Relaxed structures from a DFT study of the reaction Cl* + H* → HCl (ligand's removal by adsorbed hydrogen; following HCl → Cl* + H*) on bare Ta(110)

They can include metastable forms and reference structures, such as a clean host or a free molecule. Learned potentials proposed many of the starting structures, and made any amorphous part.

A slab (ClHTa64), relaxed in r2SCAN+rVV10 with the first 32 atoms held:
66
Lattice="11.4097 0 0 -3.8032 10.7572 0 0 0 22.5" pbc="T T F"
Ta 0.951 1.345 6
Ta 3.803 1.345 6
Ta 6.656 1.345 6
Ta 9.508 1.345 6
Ta 0 4.034 6
Ta 2.852 4.034 6
Ta 5.705 4.034 6
Ta 8.557 4.034 6
Ta -0.951 6.723 6
Ta 1.902 6.723 6
Ta 4.754 6.723 6
Ta 7.606 6.723 6
Ta -1.902 9.412 6
Ta 0.951 9.412 6
Ta 3.803 9.412 6
Ta 6.656 9.412 6
Ta 0 0 8.329
Ta 2.852 0 8.329
Ta 5.705 0 8.329
Ta 8.557 0 8.329
Ta -0.951 2.689 8.329
Ta 1.902 2.689 8.329
Ta 4.754 2.689 8.329
Ta 7.606 2.689 8.329
Ta -1.902 5.379 8.329
Ta 0.951 5.379 8.329
Ta 3.803 5.379 8.329
Ta 6.656 5.379 8.329
Ta -2.852 8.068 8.329
Ta 0 8.068 8.329
Ta 2.852 8.068 8.329
Ta 5.705 8.068 8.329
Ta 0.949 1.348 10.646
Ta 3.802 1.343 10.641
Ta 6.658 1.341 10.649
Ta 9.51 1.345 10.637
Ta 0.004 4.035 10.633
Ta 2.847 4.021 10.626
Ta 8.569 4.031 10.643
Ta -1.912 9.419 10.641
Ta 0.941 9.42 10.645
Ta 6.657 9.425 10.622
Ta 5.714 4.034 10.657
Ta -0.955 6.728 10.652
Ta 1.906 6.725 10.669
Ta 4.752 6.724 10.701
Ta 7.601 6.723 10.655
Ta 3.796 9.412 10.653
Ta 2.821 0.028 12.886
Ta 8.539 0.005 12.866
Ta -0.936 2.701 12.87
Ta 1.91 2.709 12.882
Ta 4.769 2.662 12.879
Ta 7.634 2.691 12.884
Ta 3.795 5.263 12.922
Ta -1.898 5.364 12.886
Ta 0.95 5.402 12.91
Ta 6.717 5.357 12.894
Ta -0.02 8.11 12.878
Ta 8.536 8.076 12.886
Ta 5.75 8.151 12.931
Ta 1.884 10.749 12.887
Ta 7.591 10.754 12.883
Ta 2.819 8.071 12.961
H 1.337 7.124 13.977
Cl 4.484 6.885 14.733

A slab (ClHTa64), relaxed in r2SCAN+rVV10 with the first 32 atoms held:
66
Lattice="11.4097 0 0 -3.8032 10.7572 0 0 0 22.5" pbc="T T F"
Ta 0.951 1.345 6
Ta 3.803 1.345 6
Ta 6.656 1.345 6
Ta 9.508 1.345 6
Ta 0 4.034 6
Ta 2.852 4.034 6
Ta 5.705 4.034 6
Ta 8.557 4.034 6
Ta -0.951 6.723 6
Ta 1.902 6.723 6
Ta 4.754 6.723 6
Ta 7.606 6.723 6
Ta -1.902 9.412 6
Ta 0.951 9.412 6
Ta 3.803 9.412 6
Ta 6.656 9.412 6
Ta 0 0 8.329
Ta 2.852 0 8.329
Ta 5.705 0 8.329
Ta 8.557 0 8.329
Ta -0.951 2.689 8.329
Ta 1.902 2.689 8.329
Ta 4.754 2.689 8.329
Ta 7.606 2.689 8.329
Ta -1.902 5.379 8.329
Ta 0.951 5.379 8.329
Ta 3.803 5.379 8.329
Ta 6.656 5.379 8.329
Ta -2.852 8.068 8.329
Ta 0 8.068 8.329
Ta 2.852 8.068 8.329
Ta 5.705 8.068 8.329
Ta 0.948 1.347 10.643
Ta 6.659 1.338 10.637
Ta 9.514 1.339 10.645
Ta 3.798 1.35 10.644
Ta 0.004 4.032 10.631
Ta 2.854 4.037 10.647
Ta 5.71 4.029 10.649
Ta 8.566 4.026 10.638
Ta -1.913 9.422 10.644
Ta 3.802 9.413 10.635
Ta 6.656 9.414 10.635
Ta -0.959 6.733 10.652
Ta 1.897 6.728 10.704
Ta 4.754 6.719 10.659
Ta 7.604 6.724 10.655
Ta 0.936 9.424 10.654
Ta 2.813 0.018 12.895
Ta 5.674 0.036 12.88
Ta 11.383 0 12.881
Ta -0.92 2.7 12.879
Ta 1.919 2.701 12.88
Ta 4.771 2.68 12.887
Ta 7.619 2.651 12.876
Ta 3.878 5.349 12.9
Ta 6.71 5.332 12.883
Ta -1.904 5.386 12.858
Ta -0.085 8.13 12.915
Ta 2.865 8.121 12.945
Ta 5.697 8.05 12.911
Ta 8.535 8.097 12.892
Ta 4.746 10.742 12.878
Ta 0.911 5.314 12.951
H 4.263 7.096 13.949
Cl 1.383 7.036 14.75

A slab (ClHTa64), relaxed in r2SCAN+rVV10 with the first 32 atoms held:
66
Lattice="11.4097 0 0 -3.8032 10.7572 0 0 0 22.5" pbc="T T F"
Ta 0.951 1.345 6
Ta 3.803 1.345 6
Ta 6.656 1.345 6
Ta 9.508 1.345 6
Ta 0 4.034 6
Ta 2.852 4.034 6
Ta 5.705 4.034 6
Ta 8.557 4.034 6
Ta -0.951 6.723 6
Ta 1.902 6.723 6
Ta 4.754 6.723 6
Ta 7.606 6.723 6
Ta -1.902 9.412 6
Ta 0.951 9.412 6
Ta 3.803 9.412 6
Ta 6.656 9.412 6
Ta 0 0 8.329
Ta 2.852 0 8.329
Ta 5.705 0 8.329
Ta 8.557 0 8.329
Ta -0.951 2.689 8.329
Ta 1.902 2.689 8.329
Ta 4.754 2.689 8.329
Ta 7.606 2.689 8.329
Ta -1.902 5.379 8.329
Ta 0.951 5.379 8.329
Ta 3.803 5.379 8.329
Ta 6.656 5.379 8.329
Ta -2.852 8.068 8.329
Ta 0 8.068 8.329
Ta 2.852 8.068 8.329
Ta 5.705 8.068 8.329
Ta 0.94 1.348 10.641
Ta 9.504 1.344 10.634
Ta 6.661 1.357 10.626
Ta -0.002 4.034 10.637
Ta 2.85 4.038 10.649
Ta 5.706 4.035 10.641
Ta 8.56 4.031 10.647
Ta -0.951 6.711 10.623
Ta 4.764 6.716 10.644
Ta 7.617 6.717 10.642
Ta 3.794 1.345 10.656
Ta 1.908 6.724 10.653
Ta -1.896 9.413 10.655
Ta 0.953 9.412 10.701
Ta 3.799 9.411 10.669
Ta 6.661 9.408 10.652
Ta -0.002 0.017 12.885
Ta 2.793 0.024 12.893
Ta 5.714 0.114 12.923
Ta 1.875 2.687 12.883
Ta 4.739 2.716 12.88
Ta 7.6 2.67 12.882
Ta 10.444 2.679 12.871
Ta 6.687 5.35 12.886
Ta -1.885 5.382 12.884
Ta 0.97 5.374 12.867
Ta 3.821 5.388 12.887
Ta -0.045 7.986 12.932
Ta 5.726 8.026 12.875
Ta -2.83 8.063 12.887
Ta 4.755 10.734 12.909
Ta 2.885 8.066 12.961
H 4.37 9.011 13.977
Cl 1.224 9.25 14.734
